Simulation summary

Pd5CdSe in P4/mmm, Mg substituting for Cd, 1 in 4 by DFT-r2SCAN (remark: doubtful: it includes the strain energy of another functional's geometry) → substitution energy -0.84 eV
ordered Sc0.5Al0.5N in C2 by DFT-PBE → density 4.123 g/cm³, ⟨d_NN⟩ 2.082 angstrom, a-axis length 5.314 angstrom, unit cell dimension b 9.119 angstrom, cell parameter along the c axis 5.311 angstrom, conventional unit-cell parameter β 110.2 degrees
Zr3Cd in Pm-3m, (111) surface, 5.1 Å film by DFT-PBEsol → density of states N(E) averaged over approximately E_F ± 0.2 eV 1.483 states/eV per atom
TlBiSe2 in R-3m, (11-20) surface, 8.6 Å film by DFT-PBEsol → electron affinity 3.65 eV
(101) tetragonal Fe2B surface in I4/mcm, 4.8 Å film by DFT-PBEsol → net magnetic moment μ 1.40 μB per atom
Cd3SSe2 in Imm2, (010) surface, 6.4 Å film by DFT-PBEsol → electron affinity 4.14 eV
(110) Heusler MnNi2Ge surface, 6.1 Å film by DFT (LDA) → density of states N(E) averaged over approximately E_F ± 0.2 eV 0.553 states/eV per atom, spin polarisation near the Fermi level -9.08 %, max. atomic spin moment m_s 4.094 Bohr magnetons
Pb2Bi2Fe2ZrTiO12 in C2 by mBJ (remark: not the ground state) → max. atomic spin moment m_s 4.065 Bohr magnetons